Calculated properties

| formula | space group | functional | shear modulus [GPa] | Young's modulus [GPa] |
|---|---|---|---|---|
| Cd3BO3N | R3m | r²SCAN | 32 | 87 |
| CsCa2Nb3O10 | P21/c | r²SCAN | 52 | 131 |
| RuNb11Si24 | C222 | r²SCAN | 149 | 352 |
| Zn2SI2 | P3m1 | r²SCAN+rVV10 | 15 | 39 |
| Rh2LaAs | Cmcm | r²SCAN+rVV10 | 53 | 143 |
| AlZr3N | Cmcm | r²SCAN | 97 | 239 |
| IrOs2W | P2/m | r²SCAN | 238 | 593 |
| InTb3Se6 | Pnnm | r²SCAN | 35 | 90 |
| jervisite (ScNaSi2O6) | - | r²SCAN | 64 | 162 |
| CuTcO4 | Cmcm | r²SCAN | 21 | 54 |
| Mg5Ag4Na6Si5O20 | Pc | r²SCAN+rVV10 | 36 | 95 |
| NbTi4ZrRbSi10As2 | Pmm2 | r²SCAN | 66 | 162 |